Calculated properties

Calculations on Cd4Te3Se (Cm) with DFT-LDA (remark: doubtful: it includes the strain energy of another functional's geometry) yield a ΔE_mix vs. P63mc CdSe and P63mc CdTe of 11.92 meV/atom.